First-principles data

[rev-vdW-DF2] CCHCHCO(a) → CCCHCO(a) + H(a) on the Mo(110) facet (remark: this method missed its lab check): activation barrier from the adsorbed reactant = 1.09 eV
[DFT-PBEsol] rock-salt TiC (Fm-3m, no. 225), O on the C site (remark: not checked against measurements): change in formation energy at a hydrostatic volume change of -1.5% = -16 meV, change in formation energy at a hydrostatic volume change of +1.5% = 15 meV, change in formation energy at -2% biaxial strain in the (001) plane = -41 meV, change in formation energy at +2% biaxial strain in the (001) plane = 23 meV, change in formation energy at -1% strain under uniaxial stress along [100] = -8 meV, change in formation energy at +1% strain under uniaxial stress along [100] = 5 meV
[RPBE on rescaled r²SCAN geometries (VASP)] Ru (Fm-3m, no. 225), Ru-site Mg at the (111) ISF, relative to its site in the bulk (remark: not checked against measurements; the reference site may not be converged): site energy (1.1 Å from the fault's middle, in hexagonal stacking) = 0.409 eV, site energy (3.2 Å from the fault's middle, in cubic stacking) = 0.071 eV, site energy (5.4 Å from the fault's middle, in cubic stacking) = -0.105 eV
[B2GP-PLYP-D3(BJ)//ωB97X-D3(BJ)] gas-phase dissociative ionization e⁻ + dmap → (CH3)2NCH2CHCH3 + O⁺ + 2 e⁻, parent molecule: 1-dimethylamino-2-propoxyl radical (remark: not checked against measurements): thermochemical threshold energy at 0 K = 17.49 eV
[transition-state theory on ωB97M-V//r²SCAN+rVV10] amorphous HfO2 surface with an OH density of 6.7 nm⁻², reaction O-[C3H9Si]* + Hf(NMe2)4 → O-Hf(NMe2)3* + [C3H9Si]NMe2 (Hf(NMe2)4 = tetrakis(dimethylamido)hafnium) at a full inhibitor layer of chlorotrimethylsilane (bound by SiMe3Cl + H* → SiC3H9* + HCl; 2.5 per nm²), 1.19 nm² cell, gas at 10 Pa (remark: not checked against measurements; an unconfirmed saddle; one patch of a glass that a learned potential made; other bonds change too; with estimated vibrations): log10 of the net rate per site in s⁻¹, ignoring competing reactions (150 °C) = -17.5, log10 of the net rate per site in s⁻¹, ignoring competing reactions (250 °C) = -15.6, log10 of the net rate per site in s⁻¹, ignoring competing reactions (350 °C) = -14.4
[ωB97X-D3(BJ)] exchange reaction TaCl5(g) + BH3(g) → TaHCl4(g) + BH2Cl(g): Ta-H distance (new bond in the first product) = 1.73 Å, Ta-H Mayer bond order (new bond in the first product) = 0.96, Hirshfeld charge on the Ta in the first product = 0.58 e
[r²SCAN+rVV10] clean (110) surface of tungsten, reaction MoOCl4 → MoOCl3* + Cl* at a full inhibitor layer of trimethoxy(propyl)silane (bound by Si(nPr)(OMe)3 → SiC5H13O2* + CH2O* + ½ H2; 2.0 per nm²), less one molecule per cell,, 1.48 nm² cell (remark: an unconfirmed saddle; other bonds change too; the reference layer relaxed to a lower form): Bader charge of the reacting W atom at the transition state = 0.35 e, Bader charge of the reacting Mo atom at the transition state = 1.12 e, Bader charge of the reacting Cl atom at the transition state = -0.62 e
[HSE06 on r²SCAN geometries] amorphous phase of In-Ga-Zn-O with 4:2:3 cation stoichiometry, O atom (bonded to 3 In and 1 Ga at 1.88 to 2.24 Å), defect-free, quenched sample 5 (remark: such values missed their lab check; a learned potential made the glass; the sign means little, as η is near 1): quadrupole coupling C_Q of ¹⁷O = -0.91 MHz
[harmonic transition-state theory on rev-vdW-DF2] reaction H2* → 2 H* on Si-terminated C54-TiSi2(111) precovered with 8.8 Si per nm², 1.36 nm² cell (remark: this method missed its lab check on clean surfaces' barriers; DFT didn't follow the whole path): log10 of the forward rate constant in s⁻¹ (200 °C) = 1.3, log10 of the forward rate constant in s⁻¹ (300 °C) = 2.8, log10 of the forward rate constant in s⁻¹ (400 °C) = 3.8, log10 of the backward rate constant in s⁻¹ (300 °C, per site at unit coverages) = 3.0, log10 of the reaction probability per collision from the gas (300 °C) = -8.6
[r²SCAN ΔSCF] reduced-density amorphous InGaZnO4 (ρ = 5.24 g cm⁻³), O atom (of a hydroxyl; neighbours In at 2.22 Å (which has 5 O), In at 2.25 Å (6 O), In at 2.30 Å (5 O); H at 0.969 Å; 0.97 Å from the defect) at interstitial H (charge +1; as a hydroxyl; nearest metals In at 2.6 Å, In at 2.7 Å, In at 2.7 Å, Zn at 2.7 Å and Zn at 3.6 Å) (remark: a learned potential made the glass; without the cell's charged background, about 0.2 eV higher per unit of positive charge): core-level O 1s binding-energy shift (relative to its element's mean in the defect-free film) = 1.84 eV
[RPA on r²SCAN's orbitals] an extra Al atom in fluorosilicate glass (SiOF) with 7% F, charge +1, mean over cells (remark: not checked against measurements; the glass is a bond-switching model; from 1 of 3 cells): change from r2SCAN in the barrier to migrate 10 Å from its lowest site = 0.08 eV
[DFT-HSE06] c-In2O3, C on the In site, on the 24d site with 6 O neighbours at a mean 2.19 Å, with the pure elements as reservoirs (remark: not checked against measurements): formation energy with Fermi level in mid gap = 1.99 eV, most stable charge with Fermi level in mid gap = 1 e, formation energy with Fermi level at valence band top (charge +1) = 0.69 eV